Calculated properties

DFT-PBE gives NbTiN2 [P-6m2, #187] an elastic constant C12 of 167.5 GPa, an elastic constant C13 of 94.79 GPa, an elastic constant C33 of 723.1 GPa, an elastic constant C44 of 140.7 GPa and a largest spin moment on one atom of 0.494 μB.

DFT-PBEsol predicts that ScLu2YO6 [R3, #146] has an elastic constant C12 of 111.1 GPa, an elastic constant C13 of 69.04 GPa, an elastic constant C33 of 178.7 GPa, an elastic constant C44 of 62.69 GPa, a Poisson's ratio (Hill average) of 0.266 and a longitudinal speed of sound in a polycrystal of 5.803 km/s.

DFT-PBE predicts that NiVSi [F-43m, #216] has an elastic constant C12 of 129.9 GPa, an elastic constant C44 of 86.01 GPa, a largest spin moment on one atom of 0.807 μB, a Poisson's ratio (Hill average) of 0.311, a longitudinal speed of sound in a polycrystal of 6.895 km/s and a transverse speed of sound in a polycrystal of 3.613 km/s.

DFT-PBEsol predicts that HfCoSi [F-43m] has an elastic constant C12 of 116.5 GPa, an elastic constant C44 of 38.23 GPa, a largest spin moment on one atom of 0.414 μB, a Poisson's ratio (Hill average) of 0.363, a longitudinal speed of sound in a polycrystal of 4.970 km/s and a transverse speed of sound in a polycrystal of 2.304 km/s.

DFT-PBE predicts that Al2PtCo [P4/mmm, #123] has an elastic constant C12 of 163.6 GPa, an elastic constant C13 of 150.1 GPa, an elastic constant C33 of 254.4 GPa, an elastic constant C44 of 104.0 GPa, a largest spin moment on one atom of 0.781 μB and a Poisson's ratio (Hill average) of 0.334.

DFT-PBEsol gives CuCo [P-6m2, #187] an elastic constant C12 of 176.7 GPa, an elastic constant C13 of 102.4 GPa, an elastic constant C33 of 330.6 GPa, an elastic constant C44 of 52.95 GPa and a largest spin moment on one atom of 1.532 μB.